Simulation summary

A surface Rh atom (bonded to H and 9 Rh, and to C of the adsorbate; 0.2 Å above the adsorbate-free surface's top heavy atom) beside reacted HCOOH (split into CHO2 (on Rh) and H (on Rh)) on bare Rh(111) (coverage 1.01 per nm²) was studied in r2SCAN ΔSCF on r2SCAN+rVV10 geometries (remark: other products may be lower), where its Rh 3d5/2 binding energy (referenced to the Fermi level, calibrated to one measured line) equals 307.37 eV, its EB(Rh 3d5/2) − EB(substrate Rh 3d5/2) equals 0.15 eV, its initial-state component of the Rh 3d5/2 binding energy shift with respect to the substrate line equals -0.23 eV and its final-state term of ΔEB(Rh 3d5/2) relative to the substrate peak equals 0.38 eV.